Simulation summary

| formula | case | theory | remark | result |
|---|---|---|---|---|
| one carbon atom incorporated on the ruthenium sublattice of RuAl at 2.1 Å below the Al/Ru-terminated (110) face | structural relaxation displaces carbon from the site | rev-vdW-DF2 | - | h_C above the clean-surface top atomic plane -0.80 Å; C displacement from the ideal lattice site 2.36 Å; distance between C and the closest Ru atom 1.93 Å; distance between C and the closest Al atom 2.00 Å; net charge on carbon (Bader partitioning) -1.35 e; maximal displacement magnitude among host atoms 0.72 Å |
| interstitial C in the Ir(111) subsurface | C areal density 1.7 nm⁻², energetically preferred site between 2.15 and 4.3 Å deep | rev-vdW-DF2 | - | h_C above the clean-surface top atomic plane -3.25 Å; distance between C and the closest Ir atom 2.04 Å; net charge on carbon (Bader partitioning) -0.57 e |
| saddle point for C migration into the Rh(110) surface | between the most stable adsorbed and absorbed (≤ 2.15 Å deep) states of C, at 1.6 atoms/nm² | rev-vdW-DF2 | - | h_C above the clean-surface top atomic plane 0.25 Å; distance between C and the closest Rh atom 1.81 Å; net charge on carbon (Bader partitioning) -0.34 e |
| C substituting for one Si atom in the outermost atomic layer of Si-terminated NbSi2(10-12) | structural relaxation displaces carbon from the site | rev-vdW-DF2 | - | h_C above the clean-surface top atomic plane -0.47 Å; C displacement from the ideal lattice site 1.94 Å; distance between C and the closest Si atom 1.85 Å; distance between C and the closest Nb atom 2.27 Å; net charge on carbon (Bader partitioning) -2.03 e; maximal displacement magnitude among host atoms 0.39 Å |
| one carbon atom incorporated on the nickel sublattice of NiAl at 0.2 Å below the Al/Ni-terminated (110) face | structural relaxation displaces carbon from the site | rev-vdW-DF2 | - | h_C above the clean-surface top atomic plane 0.11 Å; C displacement from the ideal lattice site 1.36 Å; distance between C and the closest Ni atom 1.87 Å; distance between C and the closest Al atom 2.00 Å; net charge on carbon (Bader partitioning) -1.97 e; maximal displacement magnitude among host atoms 0.30 Å |
| C in place of one Mo atom 0.7 Å below the stepped Mo(321) surface | C relaxes off the site | rev-vdW-DF2 | metastable, as a structure with a displaced host atom lies lower | h_C above the clean-surface top atomic plane -1.57 Å; C displacement from the ideal lattice site 1.13 Å; distance between C and the closest Mo atom 2.10 Å; net charge on carbon (Bader partitioning) -1.23 e; maximal displacement magnitude among host atoms 0.20 Å |
| transition state for diffusion of C into the Si-terminated tetragonal WSi2(112) surface | between the most stable adsorbed and absorbed (≤ 2.15 Å deep) states of C, at 1.2 atoms/nm² | rev-vdW-DF2 | - | h_C above the clean-surface top atomic plane -0.38 Å; distance between C and the closest Si atom 1.84 Å; net charge on carbon (Bader partitioning) -1.95 e |
| one carbon atom replacing titanium at a lattice site 4.2 Å below the terminating aluminum layer of the gamma-phase TiAl (110) surface | (hkl) based on the 4-atom cell, C displaced from the site after relaxation | rev-vdW-DF2 | - | h_C above the clean-surface top atomic plane -5.40 Å; C displacement from the ideal lattice site 1.80 Å; distance between C and the closest Ti atom 2.01 Å; distance between C and the closest Al atom 2.02 Å; net charge on carbon (Bader partitioning) -2.24 e; maximal displacement magnitude among host atoms 0.09 Å |